compound; space group; system; theory; remark; result
ordered Hf₀.₅Ti₀.₅MoN₂(010) surface; C2/m; 4.3 Å slab; r2SCAN+rVV10; -; DOS within ~0.2 eV of EF 0.563 states/eV per atom
AlMoTaTi; P4mm; -; DFT-PBEsol; -; "DOS within ~0.2 eV of EF 0.519 states/eV per atom; mean Fermi velocity ⟨vF⟩ 3.000 10⁵ m/s; Voigt–Reuss–Hill shear modulus 78.98 GPa; Hill-averaged Young's modulus 205.0 GPa; C11 276.3 GPa; C12 127.0 GPa"
Cr₂Mn(0001) surface; P-3m1; 12.2 Å slab; vdW-DF3-opt1; doubtful; DOS within ~0.2 eV of EF 1.358 states/eV per atom
Ca3Ag2Zn; Cmmm; (100) surface, 12.8 Å film; DFT (LDA); -; DOS within ~0.2 eV of EF 0.832 states/eV per atom
Cu₄Pd₅W(110) surface; P4/mmm; 5.9 Å slab; DFT-PBEsol; doubtful; DOS within ~0.2 eV of EF 0.720 states/eV per atom
CHf₃N₂Nb(100) surface; Imm2; 11.1 Å slab; DFT-PBEsol; -; DOS within ~0.2 eV of EF 0.492 states/eV per atom
CaGa₂Ni₂(100) surface; P4/nmm; 4.1 Å slab; DFT-PBEsol; doubtful; DOS within ~0.2 eV of EF 0.399 states/eV per atom
Ni2CuIn; I-4m2; (100) surface, 5.6 Å film; DFT (LDA); -; DOS within ~0.2 eV of EF 1.038 states/eV per atom
C₂CaRhRu; I-4m2; -; SOGGA; -; DOS within ~0.2 eV of EF 0.354 states/eV per atom
Co₂Ir(001) surface; C2/m; 11.6 Å slab; DFT-PBEsol; -; "DOS within ~0.2 eV of EF 1.369 states/eV per atom; spin polarization ratio near the Fermi energy -7.86 %; maximum spin magnetic moment on a single atom 1.764 Bohr magnetons"
Ga₂HfTi₂(100) surface; P4/mbm; 3.6 Å slab; HISS; -; DOS within ~0.2 eV of EF 0.720 states/eV per atom
AgGaSc(100) surface; Immm; 8.9 Å slab; r2SCAN+D3(BJ)-ATM; -; DOS within ~0.2 eV of EF 0.720 states/eV per atom
Ga₄LaSc₂(100) surface; Immm; 8.1 Å slab; SG4; -; DOS within ~0.2 eV of EF 0.968 states/eV per atom
ordered Zr₀.₂Ti₀.₈(101) surface; I4/m; 10.5 Å slab; DFT-PBEsol; -; DOS within ~0.2 eV of EF 1.462 states/eV per atom
In₆YZr₅(001) surface; Immm; 6.7 Å slab; DFT-PBEsol; -; DOS within ~0.2 eV of EF 1.304 states/eV per atom
RhAu8; I4/mmm; (001) surface, 8.1 Å film; hybrid DFT (HSE06); -; DOS within ~0.2 eV of EF 0.270 states/eV per atom
YPdNiIn; F-43m; (110) surface, 9.3 Å film; r2SCAN+rVV10; -; DOS within ~0.2 eV of EF 0.591 states/eV per atom
BBaPRu₂(100) surface; I4mm; 6.0 Å slab; TM; -; DOS within ~0.2 eV of EF 0.596 states/eV per atom
TaIrRh; P63/mmc; (10-10) surface, 15.2 Å film; rMS-RPBEl; -; DOS within ~0.2 eV of EF 0.663 states/eV per atom
MgY3Pd2CuAl2; Amm2; (010) surface, 6.2 Å film; DFT (r2SCAN); -; DOS within ~0.2 eV of EF 0.689 states/eV per atom
PtTe; -; (101)-oriented film, roughly 14 angstroms thick; SOGGA; -; DOS within ~0.2 eV of EF 0.112 states/eV per atom
LaScAgGa; -; (110) film, about 13 Å thick; MS-PBEl; -; DOS within ~0.2 eV of EF 0.802 states/eV per atom
NiPd₅; P4/mmm; -; DFT (LDA); -; "DOS within ~0.2 eV of EF 1.945 states/eV per atom; spin polarization ratio near the Fermi energy -31.79 %; maximum spin magnetic moment on a single atom 0.851 Bohr magnetons"
BaCd₂(110) surface; Imma; 11.0 Å slab; hybrid DFT (HSE06); -; DOS within ~0.2 eV of EF 0.677 states/eV per atom
Mn₃O₆Re(010) surface; P2₁/c; 7.8 Å slab; DFT-PBEsol; "not the ground state; doubtful"; "DOS within ~0.2 eV of EF 0.377 states/eV per atom; spin polarization ratio near the Fermi energy -31.49 %"
Au₂Sn₃; R-3c; -; hybrid DFT (HSE06); -; DOS within ~0.2 eV of EF 0.368 states/eV per atom
Fe2Pd3Ni; -; (100) film, about 12 Å thick ({112} on the underlying tetragonal axes), with Ru for the outermost Fe; DFT-PBEsol; -; "DOS within ~0.2 eV of EF 1.059 states/eV per atom; spin polarization ratio near the Fermi energy -51.09 %; maximum spin magnetic moment on a single atom 3.134 Bohr magnetons"
Hf₄MoPd(110) surface; P4/mmm; 7.0 Å slab; hybrid DFT (HSE06); -; DOS within ~0.2 eV of EF 0.664 states/eV per atom
AlInSc; -; (11-20)-oriented film, approximately 14 Å thick, with Ga on the outermost Al sites; HISS; -; DOS within ~0.2 eV of EF 0.349 states/eV per atom
TiVMo2N4; P3m1; (11-20) surface, 5.6 Å film; DFT (r2SCAN); -; DOS within ~0.2 eV of EF 0.612 states/eV per atom
SrCaAg2; -; (110) film, about 11 Å thick; hybrid DFT (HSE06); -; DOS within ~0.2 eV of EF 0.579 states/eV per atom
WAs2; C2/m; (010) surface, 8.2 Å film; DFT (r2SCAN); -; DOS within ~0.2 eV of EF 0.486 states/eV per atom